At the DFT (r2SCAN) level, ordered Ba₀.₅Sr₀.₅Ir (#26) shows a density of states within about 0.4 eV of the Fermi energy of 0.492 states/eV per atom and a ΔH_mix relative to BaIr (Pnma) and SrIr (Pnma) of 7.284 meV/atom.
At the DFT (PBEsol) level, CrIr₅ (#38) shows a lattice constant a of 4.303 angstrom, a unit-cell edge length b of 2.705 angstrom, a c of 14.04 angstrom, a mass per unit volume of 20.58 g/cm3, a mean nearest-neighbor separation of 2.642 angstrom and a minimum atomic pair distance r_min of 2.630 angstrom.
At the HISS level, a Nb₅Mo₄Fe(110) slab (#123) (film 9.0 angstroms in thickness) shows a calculated energy band gap of 0.0 eV.
At the hybrid DFT (HSE06) level, In₂Ga₂P₃As (#42) shows a calculated largest E_g near the Fermi energy of 1.426 eV and a calculated energy separation between the highest filled and lowest empty states of 1.426 eV.
At the SevenNet-0 (machine-learned potential) level, the point defect Pd(Cd)⁰ in Pd₅CdP (#123) (28-atom supercell, elemental reference states) shows a formation enthalpy of 1.2 eV.
According to r2SCAN+D3(BJ), an ultrathin sheet of Hf₂SnS₆ (#162) (2-layer-thick film) has a VBM depth below vacuum of 6.9 eV.
At the hybrid DFT (HSE06) level, the point defect Ga(Ti)⁰ in TiZnGa (#187) (36-atom supercell, elemental reference states) (remark: doubtful: it includes the strain energy of another functional's geometry) shows a formation enthalpy of 1.6 eV.
At the MACE-MPA-0 (machine-learned potential) level, Ta₃NbCo₈Ga₄ (#221) shows a G_H of 57.66 GPa, an E_Hill of 159.5 GPa, a maximum zone-centre phonon frequency ω_max of the modelled cell of 249.9 1/cm, a ΔH_mix relative to TaCo₂Ga (Fm-3m) and NbCo₂Ga (Fm-3m) of -0.740 meV/atom and a ν_VRH of 0.383.
According to PET-OMAD-S (machine-learned potential), the point defect Zn(Al) in AuCu₂AlS₄ (#121) (1/4 substitution) has a substitution energy of 1.4 eV.
At the HSEsol level, an YAu₂(001) slab (#139) (film 4.5 angstroms in thickness) shows a density of states within about 0.2 eV of the Fermi energy of 0.553 states/eV per atom.
At the DFT (r2SCAN) level, a WMn₂Ga(110) slab (#225) (film 4.1 angstroms in thickness) (remark: doubtful) shows a work function of 4.5 eV.
According to hybrid DFT (HSE06), a Tl₂WCl₄Br₂(110) slab (#12) (film 11.4 angstroms in thickness) (remark: doubtful: it includes the strain energy of another functional's geometry) has a surface energy of 0.0 J/m².